Crystal	System	Method	Remark	Result
clean RuAl(110)	surface Ru atom (bonded to H, 6 Al and 4 Ru, and to C of the adsorbate; 0.1 Å above the adsorbate-free surface's top heavy atom) beside reacted ZnEt2 (split into C2H5Zn (on Ru) and C2H5 (on Ru)), adsorbed at an areal density of 1.00/nm²	RPBE ΔSCF on r²SCAN+rVV10 geometries	its lab check passed, but had no case like this; other products may be lower	Ru 3d5/2 relative binding energy (substrate line set to zero) 0.08 eV
gaseous dicarbonyl(cyclopentadienyl)(ethyl)ruthenium (RuCpEt(CO)2)	Ru atom (bonded to 8 C), isolated-molecule calculation	RPBE ΔSCF on r²SCAN+rVV10 geometries	its lab check passed, but lacked some of these elements; less sure for a transition metal in a compound	core-level Ru 3d5/2 binding-energy shift (relative to Ru bonded to 10 C in gaseous RuCp2) 1.41 eV
bare Ru(0001)	Ru atom (in C8H8O2Ru; bonded to 6 C, and to 2 Ru of the surface) of reacted tricarbonyl(1,3-cyclohexadiene)ruthenium (split into C8H8O2Ru (on Ru) and CO (on Ru)), coverage 0.99 per nm²	PBEsol ΔSCF on r²SCAN+rVV10 geometries	not checked against measurements; other products may be lower; less sure for a transition metal in a compound	core-level Ru 3d5/2 binding-energy shift (relative to Ru bonded to 7 C in gaseous Ru(chd)(CO)3, after adding the adsorbate-free surface's work function) -2.00 eV